At the r2SCAN level, AuCaCuSn₂ [#13] (2/2 superlattice) shows a mean distance from Cu to its 6 nearest neighbours of 2.642 Å and a mean distance from Au to its 6 nearest neighbours of 2.752 Å.